Calculated properties

ScW5 (space group Cmmm) was studied in PBEsol, where its elastic Debye temperature θ_D equals 326.0 K.
Ba4SrAu2S4O4 (space group Immm) was studied in r²SCAN (remark: doubtful: the cell and its end members may not have kept one structure), where its energy relative to the composition-weighted average of Ba4SrAu2O8 and Ba4SrAu2S8 in their I4/mmm forms equals 121.5 meV/atom.
Within PBEsol, Rh2CdZn3 (space group Cmmm) is found to have a lowest Γ-point phonon frequency excluding acoustic modes (imaginary reported as negative) of 105.1 cm-1.
Within r²SCAN+SOC, Bi2Sn3P6 (space group R3m) (on the lattice of Bi2Sn3As6) is found to have an electronic DOS in a window of about ±0.4 eV centered on the Fermi energy of 0.243 states/eV per atom.